DFT results

The Hᵢ–V_{Sb} pair in GaSb (Cs-symmetric defect, net charge 0) was studied in RPBE at r²SCAN's lattice, where its H–Ga bond length at the defect (64-site supercell, single k-point) equals 1.589 angstrom.